At the HSE06 hybrid DFT level, Ca2SrSSe2 (space group Immm) (-2.4% biaxial strain in the (001) plane) shows a mean atomic volume of 25.8 Å^3/atom.